DFT results

* amorphous HfO$_{2}$/amorphous SiO$_{2}$ stack sandwiched between TiN(001) electrodes with 1.7 additional oxygen atoms/nm², Ti vacancy (in the electrode's outer plane against the amorphous HfO2; nearest its centre are N at 2.1 Å, N at 2.2 Å and N at 2.2 Å) in a stack: PBEsol on r2SCAN geometries (remark: atoms' shifts narrowly missed their lab check; one small model of the interface; the stack has a lower, rebuilt form) average initial-state Ti 2p BE shift due to the defect for 2 atoms 2.9 Å from its center -0.04 eV, initial-state Ti 2p BE shift due to the defect for the atom with the lower of 2 distinct values 3.0 Å from its center -0.06 eV, defect-induced Ti 2p XPS binding energy shift in the initial-state approximation, averaged over the 2 atoms forming the higher-valued of 2 sets located 3.0 Å from the center of the defect 0.03 eV, initial-state contribution to the defect-induced Hf 4f binding-energy shift of an atom 3.0 Å from the defect's center -0.29 eV, initial-state contribution to the defect-induced Hf 4f binding-energy shift of an atom 3.2 Å from the defect's center -0.19 eV, initial-state contribution to the defect-induced O 1s binding-energy shift of an atom 3.5 Å from the defect's center -0.07 eV
* orthorhombic Hf0.5Zr0.5O2 between TiN(111) electrodes with 5.6 more O per nm², F on N's site (1.0 Å into the electrode from the electrode's outer plane that the polarization points towards; nearest its centre are F at 0.0 Å, Ti at 2.2 Å and Ti at 2.2 Å) in a stack: PBEsol on r2SCAN geometries (remark: atoms' shifts narrowly missed their lab check; one small model of the interface; the oxide has a head-to-head domain wall) initial-state Ti 2p BE shift due to the defect for the atom with the lower of 2 distinct values 2.2 Å from its center -0.20 eV, defect-induced Ti 2p XPS binding energy shift in the initial-state approximation, averaged over the 2 atoms forming the higher-valued of 2 sets located 2.2 Å from the center of the defect -0.10 eV, average initial-state Ti 2p BE shift due to the defect for 2 atoms 2.4 Å from its center 0.03 eV, initial-state contribution to the defect-induced Ti 2p binding-energy shift of an atom 2.5 Å from the defect's center 0.02 eV, initial-state contribution to the defect-induced O 1s binding-energy shift of an atom 2.7 Å from the defect's center 0.03 eV, initial-state contribution to the defect-induced O 1s binding-energy shift of an atom 2.8 Å from the defect's center 0.05 eV